First-principles data

r2SCAN+rVV10 run on (100)-oriented RuC₂ surface (Pmmn), 5.1 Å thin film (remark: doubtful: the cells may differ in a second way, such as a distortion that only some of them made, so their differences needn't come from the stated change) finished: vacuum work function = 4.88 eV
PBE run on Pt₄S₃Se₃Te₂ (Pm) (remark: doubtful: it includes the strain energy of another functional's geometry) finished: ΔEf = -0.34 eV per atom